Computed values

- hexagonal NiBNP in P6̄m2: DFT (LDA) density of states within about 0.2 eV of the Fermi energy 0.525 states/eV per atom